| formula | space group | case | theory | result |
|---|---|---|---|---|
| trigonal HgNSbZr | #156 | - | PBE | mean Fermi velocity 2.762 10⁵ m/s |
| orthorhombic Ga2NP | #46 | C2 ordered phase | LDA | volume 15.3 Å³ per atom |